First-principles data

Within r2SCAN, Y₃RhPt₂Sn₃ (P-62m) is found to have a theoretical band gap with SOC of 0.00 eV.